Within r²SCAN, Ca3NP2Y (space group Immm, No. 71) is found to have a θ_D from elastic constants of 484.5 K.
Al2STe2 (space group Imm2) was studied in HSE, where its θ_D from elastic constants equals 223.0 K.
Br2CaCl4KSb (space group C2, No. 5) was studied in GGA-PBEsol, where its θ_D from elastic constants equals 137.4 K.
MnSi2Zr2 (space group C2/m, No. 12) was studied in GGA-PBEsol, where its θ_D from elastic constants equals 511.6 K.
Within r²SCAN, HfTiNbGa (space group P4mm) (on the lattice of HfTiNbSn) is found to have a θ_D from elastic constants of 255.1 K.
Within r²SCAN, hafnium diselenide (space group Pca21, No. 29) is found to have a θ_D from elastic constants of 263.2 K.
NiO6SeSr (space group P312, No. 149) was studied in r²SCAN, where its θ_D from elastic constants equals 509.1 K.
Pb3BeSSe3 (space group Cm) was studied in HSE, where its θ_D from elastic constants equals 144.8 K.
ordered Zr0.5Ti0.5Co (space group Fm-3m, No. 225) was studied in GGA-PBEsol, where its θ_D from elastic constants equals 295.4 K.
Within HSE, FeGaTi (space group I4mm, No. 107) (at the lattice parameters of VFeGa) is found to have a θ_D from elastic constants of 513.1 K.
Be8Ta3Ti (space group Fmmm) was studied in r²SCAN, where its θ_D from elastic constants equals 623.8 K.
Within r²SCAN, AlCuRu2 (space group P4/mmm, No. 123) is found to have a θ_D from elastic constants of 489.0 K.
Co3Ga (space group Fm-3m, No. 225) was studied in GGA-PBEsol, where its θ_D from elastic constants equals 409.8 K.
Within r²SCAN, Ca3SeTe2 (space group P-3m1) (on the lattice of Ca3STe2) is found to have a θ_D from elastic constants of 290.7 K.
Within GGA-PBEsol, Ni3AgCu2Al2 (space group Pmmm) (on the lattice of Pt3AgCu2Al2) is found to have a θ_D from elastic constants of 327.7 K.
Within r²SCAN, OSc2 (space group P-3m1, No. 164) is found to have a θ_D from elastic constants of 518.6 K.